According to DFT (r2SCAN), trisodium orthonitrate (Na3NO4) (space group Pbca, no. 61) has an electron DOS mass m_de of 0.53 m_0, a N_c at 300 K of 9.7e+18 per cm³, an energy separation between the two lowest conduction bands of 1.17 eV, a m_h* of 25 m_0, a valence band DOS mass of 27 m_0 and an effective valence band density of states (300 K) of 3.5e+21 per cm³. According to r²SCAN+U, BaAg2NiF6 (space group P2_1/c, no. 14) has a bulk modulus of 66 GPa. According to DFT (r2SCAN), Ti3TaZn (space group C2/m) has a n(Ti 3d) per atom summed over filled states of 3.0, a DOS-weighted average of E − E_F over occupied Ti 3d states of -1.19 eV, a n(Ta 5d) per atom summed over filled states of 4.2, a DOS-weighted average of E − E_F over occupied Ta 5d states of -1.53 eV, a n(Zn 3d) per atom summed over filled states of 9.9 and a DOS-weighted average of E − E_F over occupied Zn 3d states of -7.16 eV. According to DFT (r2SCAN), Cr5Co6Ru (space group Cmmm, no. 65) has a magnetisation μ_0M of 1.63 T and a spin polarisation at the Fermi level of 67 %. According to r²SCAN+rVV10, RaPuBr6 (space group R-3, no. 148) has a magnetic moment of 0.50 μB per atom. According to DFT (r2SCAN), Nb3VSn2C2 (space group P3m1, no. 156) has a CIELAB lightness L* of 74, a redness (a*) of 2, a CIE 1976 b* coordinate of 1 and a CIELAB chroma C* of 3. According to r²SCAN+U, cobaltous sulfate (CoSO4) (space group Pmn2_1, no. 31) has an EFG tensor eigenvalue V_zz for Co of 8.59 ×10²¹ V/m², a Co quadrupolar asymmetry parameter η_Q of 0.74, an absolute value of the nuclear quadrupole coupling constant of cobalt of 87.3 MHz, a highest pure quadrupole resonance frequency of cobalt of 17.6 MHz, an EFG tensor eigenvalue V_zz for S of -2.68 ×10²¹ V/m² and a S quadrupolar asymmetry parameter η_Q of 0.04. At the DFT (r2SCAN) level, Ca2AuZn2P3 (space group P6_3/mmc, no. 194) shows a CIELAB lightness L* of 69, a redness (a*) of -2, a CIE 1976 b* coordinate of -4 and a CIELAB chroma C* of 4. At the DFT (r2SCAN) level, Y3FePd12 (space group P4/mmm) shows an Y 4d contribution to N(E_F) in states per eV per Y atom of 0.37, a Fe 3d contribution to N(E_F) in states per eV per Fe atom of 0.56 and a Pd 4d contribution to N(E_F) in states per eV per Pd atom of 0.34. At the DFT (r2SCAN) level, Y8P3NS4 (space group R-3m) shows an intraband plasma frequency of 3.81 eV, an rms band velocity at the Fermi level of 6.79 ×10⁵ m/s, a ρ·λ of 24.2 ×10⁻¹⁶ Ω m², a lowest free-carrier plasma energy of 3.49 eV, a largest intraband plasma frequency of 3.96 eV and a ρλ product along the best axis of 22.8 ×10⁻¹⁶ Ω m². According to DFT (r2SCAN), TaBe3 (space group R-3m, no. 166) has an interband imaginary permittivity ε″ at 0.5 eV of 48, an interband imaginary permittivity ε″ at 0.75 eV of 49, an interband imaginary permittivity ε″ at 1 eV of 40, an interband imaginary permittivity ε″ at 1.25 eV of 30, an interband imaginary permittivity ε″ at 1.5 eV of 30 and an interband imaginary permittivity ε″ at 2 eV of 20. According to DFT (r2SCAN), SrYAgSn (space group F-43m) has a nearest-neighbour bond length d(Sr–Ag) of 3.31 Å, a nearest-neighbour bond length d(Sr–Sn) of 3.31 Å and a nearest-neighbour bond length d(Y–Ag) of 3.31 Å. According to DFT (r2SCAN), VFeZn2 (space group I4/mmm, no. 139) has a magnetic moment of 0.24 μB per atom. At the r²SCAN+rVV10 level, SrEuI2F2 (space group P4mm, no. 99) shows an electron effective mass in the ab plane of 0.64 m_0 and a conduction-band effective mass along c of 0.57 m_0. According to DFT (r2SCAN), SrPdCu (space group P-6m2) has a CIELAB lightness L* of 74, a redness (a*) of -1, a CIE 1976 b* coordinate of 2 and a CIELAB chroma C* of 2. According to DFT (r2SCAN), Sc2GaB2 (space group Cmmm, no. 65) (remark: metallic, and in good metals electrons carry most of the heat) has a bulk modulus divided by modulus of rigidity of 1.14, a longitudinal sound velocity of 7.82 km s⁻¹, a transverse sound velocity of 4.97 km s⁻¹, a v_m of 5.46 km s⁻¹, a Debye temperature θ_D of 687 K and a minimum lattice thermal conductivity κ_min of 1.8 W/m-K. According to DFT (r2SCAN), 193Ir Mössbauer spectroscopy of W2Ru5Ir (space group I4/mmm, no. 139) has an Ir isomer shift δ (vs. Ir metal) of 1.18 mm/s. At the r²SCAN+rVV10 level, Y7NBr12 (space group R-3, no. 148) shows a DOS at the Fermi level of 0.33 per eV per atom. According to r²SCAN+rVV10, Bi3Sb2 (space group Cm, no. 8) has a volume of 33.7 Å3/atom. At the DFT (r2SCAN) level, Mg4Ag2ZnGa2 (space group P-1, no. 2) shows a n(Ag 4d) per atom summed over filled states of 9.9, a DOS-weighted average of E − E_F over occupied Ag 4d states of -5.43 eV, a n(Zn 3d) per atom summed over filled states of 10, a DOS-weighted average of E − E_F over occupied Zn 3d states of -7.60 eV, a n(Ga 4s) per atom summed over filled states of 1.5 and a DOS-weighted average of E − E_F over occupied Ga 4s states of -6.24 eV. At the r²SCAN+rVV10 level, MgTeCl6 (space group C2/m, no. 12) shows an average electron effective mass of 0.98 m_0. According to DFT (r2SCAN), TlAgCd2F8 (space group Pmmm, no. 47) has a DOS at the Fermi level (SOC included) of 0.13 per eV per atom. At the DFT (r2SCAN) level, Hf2Co3Al (space group P63/mmc) shows a worst-axis resistivity scaling figure of merit ρ_0 × λ of 19.3 ×10⁻¹⁶ Ω m². At the DFT (r2SCAN) level, NaOs(PO4)2 (space group C2/m) shows an E(VB) − E(VB−1) in the spin channel of the valence-band maximum of 0.05 eV. At the DFT (r2SCAN) level, SrAgGaSn2 (space group I-4m2, no. 119) shows a Sr 4d contribution to N(E_F) in states per eV per Sr atom of 0.15, an Ag 4d contribution to N(E_F) in states per eV per Ag atom of 0.043, a Ga 4s contribution to N(E_F) in states per eV per Ga atom of 0.12, a Ga 4p contribution to N(E_F) in states per eV per Ga atom of 0.15, a Sn 5s contribution to N(E_F) in states per eV per Sn atom of 0.032 and a Sn 5p contribution to N(E_F) in states per eV per Sn atom of 0.27. According to r²SCAN+U, Mn2AsO6 (space group P321, no. 150) has a n(Mn 3d) per atom summed over filled states of 4.8, a DOS-weighted average of E − E_F over occupied Mn 3d states of -4.56 eV, a n(As 4s) per atom summed over filled states of 0.6, a DOS-weighted average of E − E_F over occupied As 4s states of -10.56 eV, a n(As 4p) per atom summed over filled states of 1.1 and a DOS-weighted average of E − E_F over occupied As 4p states of -6.78 eV. At the DFT (r2SCAN) level, CuAuAl2O4 (space group P-6m2, no. 187) shows a bulk modulus of 192 GPa. At the DFT (r2SCAN) level, Rh4Pt3Cu (space group C2/m, no. 12) shows a nearest-neighbour bond length d(Rh–Pt) of 2.66 Å and a nearest-neighbour bond length d(Rh–Cu) of 2.67 Å. According to DFT (r2SCAN), La2Au4Al3Sn (space group P-4m2) has a CIELAB lightness L* of 80, a redness (a*) of -5, a CIE 1976 b* coordinate of 9 and a CIELAB chroma C* of 10. At the DFT (r2SCAN) level, NiIrPt (space group P4mm) shows an intraband plasma frequency of 3.99 eV, an rms band velocity at the Fermi level of 3.38 ×10⁵ m/s, a ρ·λ of 11.9 ×10⁻¹⁶ Ω m², a lowest free-carrier plasma energy of 2.19 eV, a largest intraband plasma frequency of 4.64 eV and a ρλ product along the best axis of 8.96 ×10⁻¹⁶ Ω m². According to DFT (r2SCAN), MgBe2S3 (space group Cc) has a hole effective mass perpendicular to the ab plane of 0.45 m_0, an effective mass of holes in the a direction of 1.9 m_0 and a hole eff. mass (b direction) of 2.4 m_0. At the DFT (r2SCAN) level, Au2ZnSn2 (space group P2_1/m, no. 11) shows a DOS at the Fermi level of 0.34 per eV per atom.